DFT results

With r2SCAN meta-GGA, we obtain for a Zn atom (bonded to 4 O; 3.17 Å from the defect) at an O vacancy (charge +2; the missing O was bonded to 2 In and 2 Zn; nearest metals Zn at 2.0 Å, In at 2.2 Å, In at 2.5 Å, Zn at 2.6 Å and Ga at 3.1 Å) in InGaZnO4 (amorphous) (remark: not checked against measurements; a learned potential made the glass; includes a lasting rearrangement of the glass; without the cell's charged background, about 0.2 eV higher per unit of positive charge; with the core hole its sign may differ) an initial-state Zn 1s binding-energy shift (relative to its element's mean in the defect-free film) of 0.50 eV and an initial-state Zn 1s binding-energy shift (relative to the same atom without the defect) of 0.15 eV. With r2SCAN meta-GGA, we obtain for a Zn atom (bonded to 3 O and 1 H; to 3 O without the defect; 1.70 Å from the defect) at interstitial H (charge -1; as H on metal; nearest metals Zn at 1.6 Å, Zn at 1.7 Å, Zn at 2.7 Å, Zn at 2.8 Å and In at 2.8 Å) in amorphous indium zinc oxide with an atomic In:Zn ratio of 1:5 (remark: not checked against measurements; a learned potential made the glass; usually not the lowest form at this charge; without the cell's charged background, about 0.2 eV higher per unit of positive charge; with the core hole its sign may differ) an initial-state Zn 1s binding-energy shift (relative to its element's mean in the defect-free film) of 0.57 eV and an initial-state Zn 1s binding-energy shift (relative to the same atom without the defect) of -0.46 eV. Calculations on a Zn atom (bonded to 4 O; 3.86 Å from the defect) at an O vacancy holding one H (charge -1; as H on metal; the missing O was bonded to 2 Ga and 1 Zn; nearest metals Ga at 1.8 Å, Zn at 2.0 Å, Ga at 2.4 Å, Zn at 2.5 Å and Zn at 3.1 Å) in amorphous oxide with a metal composition of In:Ga:Zn = 1:3:6 with r2SCAN meta-GGA (remark: not checked against measurements; a learned potential made the glass; it may ionize in a larger cell; metals trap two of the electrons, and in HSE06 such forms are almost never as stable as charge +1; without the cell's charged background, about 0.2 eV higher per unit of positive charge; with the core hole its sign may differ) yield an initial-state Zn 1s binding-energy shift (relative to its element's mean in the defect-free film) of 0.10 eV and an initial-state Zn 1s binding-energy shift (relative to the same atom without the defect) of 0.07 eV. With r2SCAN meta-GGA, we obtain for a Zn atom (bonded to 4 O; 3.30 Å from the defect) at interstitial H (charge +1; as a hydroxyl; nearest metals In at 2.5 Å, Zn at 2.5 Å, Zn at 2.5 Å, Ga at 2.9 Å and In at 3.2 Å) in amorphous In-Ga-Zn oxide (In:Ga:Zn = 1:1:2) (remark: not checked against measurements; a learned potential made the glass; without the cell's charged background, about 0.2 eV higher per unit of positive charge; with the core hole its sign may differ) an initial-state Zn 1s binding-energy shift (relative to its element's mean in the defect-free film) of 0.50 eV and an initial-state Zn 1s binding-energy shift (relative to the same atom without the defect) of 0.11 eV. With r2SCAN meta-GGA, we obtain for a Zn atom (bonded to 4 O; 3.51 Å from the defect) at interstitial H (charge -1; as H on metal; nearest metals Zn at 1.7 Å, In at 1.8 Å, In at 3.1 Å, Zn at 3.1 Å and In at 3.3 Å) in amorphous indium zinc oxide with an atomic In:Zn ratio of 1:1 (remark: not checked against measurements; a learned potential made the glass; usually not the lowest form at this charge; includes a lasting rearrangement of the glass; without the cell's charged background, about 0.2 eV higher per unit of positive charge; with the core hole its sign may differ) an initial-state Zn 1s binding-energy shift (relative to its element's mean in the defect-free film) of 0.04 eV and an initial-state Zn 1s binding-energy shift (relative to the same atom without the defect) of -0.05 eV. With r2SCAN meta-GGA, we obtain for a Zn atom (bonded to 6 O; 3.35 Å from the defect) at an O vacancy holding one H (charge +1; as H on metal; the missing O was bonded to 1 In and 3 Zn; nearest metals Zn at 1.9 Å, Zn at 1.9 Å, Zn at 1.9 Å, In at 2.4 Å and Zn at 3.4 Å) in amorphous In-Ga-Zn oxide (In:Ga:Zn = 1:1:4) (remark: not checked against measurements; a learned potential made the glass; without the cell's charged background, about 0.2 eV higher per unit of positive charge; with the core hole its sign may differ) an initial-state Zn 1s binding-energy shift (relative to its element's mean in the defect-free film) of 0.00 eV and an initial-state Zn 1s binding-energy shift (relative to the same atom without the defect) of 0.01 eV. With r2SCAN meta-GGA, we obtain for a Zn atom (bonded to 4 O; 3.12 Å from the defect) at interstitial H (charge +1; as a hydroxyl; nearest metals Zn at 2.4 Å, Zn at 2.6 Å, Zn at 2.6 Å, Zn at 3.0 Å and Ga at 3.0 Å) in amorphous gallium zinc oxide with an atomic Ga:Zn ratio of 1:5 (remark: not checked against measurements; a learned potential made the glass; without the cell's charged background, about 0.2 eV higher per unit of positive charge; with the core hole its sign may differ) an initial-state Zn 1s binding-energy shift (relative to its element's mean in the defect-free film) of 0.16 eV and an initial-state Zn 1s binding-energy shift (relative to the same atom without the defect) of 0.14 eV. Calculations on a Zn atom (neighbours O at 1.89, 1.96, 1.99 and 2.03 Å; nearest metal Zn at 2.94 Å) in amorphous oxide with a metal composition of In:Ga:Zn = 4:2:3 (defect-free, melt-quenched sample 6) with r2SCAN meta-GGA (remark: not checked against measurements; a learned potential made the glass) yield an initial-state Zn 1s binding-energy shift (relative to its element's mean in the defect-free film) of -0.29 eV.